{"compound": "Se-on-Si substitution with 5 Ti and 3 Si neighbours in the film of the a-Ti0.50Si0.50-on-Si contact (site 12, sample 24)", "method": "r2SCAN", "volume added by the dopant [Å³]": 7.60, "energy left once the dopant is taken out [eV]": 0.00074, "volume change left once the dopant is taken out, in size [Å³]": 0.054}
{"compound": "S-doped a-Ti0.50Si0.50/Si contact (wide sample 4, dopant on Si site 5 in plane 1, coordination: 3 Ti + 2 Si)", "method": "r2SCAN", "volume added by the dopant [Å³]": 15.3, "energy left once the dopant is taken out [eV]": -4e-05, "volume change left once the dopant is taken out, in size [Å³]": 0.25}
{"compound": "Si-site As at the junction of amorphous Ti0.50(Si,Ge)0.50 with Si0.5Ge0.5 (sample no. 7, layer 3, site no. 1, local environment: 3 Ge, 1 Si)", "method": "r2SCAN", "volume added by the dopant [Å³]": 2.95, "energy left once the dopant is taken out [eV]": 0.00011, "volume change left once the dopant is taken out, in size [Å³]": 0.11}
{"compound": "Sb-on-Si substitution with 2 Ti and 3 Si neighbours in the film of the a-Ti0.33Si0.67-on-Si contact (site 1, sample 2)", "method": "r2SCAN", "volume added by the dopant [Å³]": 14.4, "energy left once the dopant is taken out [eV]": 0.0010, "volume change left once the dopant is taken out, in size [Å³]": 0.00027}
{"compound": "Sn-on-Si substitution with 6 Ti and 2 Si neighbours in the film of the a-Ti0.50Si0.50-on-Si contact (site 1, sample 11)", "method": "r2SCAN", "volume added by the dopant [Å³]": 4.79, "energy left once the dopant is taken out [eV]": 0.00075, "volume change left once the dopant is taken out, in size [Å³]": 0.041}
{"compound": "substitutional P on Si site 1 (1 Ti and 4 Si neighbors) in layer 2 of the a-Ti0.50Si0.50/Si interface (sample 11)", "method": "r2SCAN", "volume added by the dopant [Å³]": -0.282, "energy left once the dopant is taken out [eV]": 0.00, "volume change left once the dopant is taken out, in size [Å³]": 0.0029}
{"compound": "Sb substituting for Ge in the amorphous Ti0.50(Si,Ge)0.50 contact film on Si0.5Ge0.5 (site 17 with 5 Ti, 1 Ge and 3 Si neighbors, wide sample 3)", "method": "r2SCAN", "volume added by the dopant [Å³]": 7.80, "energy left once the dopant is taken out [eV]": 0.0012, "volume change left once the dopant is taken out, in size [Å³]": 0.066}
{"compound": "Ga for Si in plane 3 (site 1, with 2 Ge and 2 Si as neighbours) at a contact of amorphous Ti0.50(Si,Ge)0.50 on Si0.5Ge0.5, wide sample 1", "method": "r2SCAN", "volume added by the dopant [Å³]": 0.989, "energy left once the dopant is taken out [eV]": -6e-05, "volume change left once the dopant is taken out, in size [Å³]": 0.14}
{"compound": "B_Ge at the a-Ti0.50(Si,Ge)0.50/Si0.5Ge0.5 contact (plane 3, site 3, 2 Ge + 2 Si neighbours, sample 3)", "method": "r2SCAN", "volume added by the dopant [Å³]": -16.3, "energy left once the dopant is taken out [eV]": 0.0026, "volume change left once the dopant is taken out, in size [Å³]": 1.1}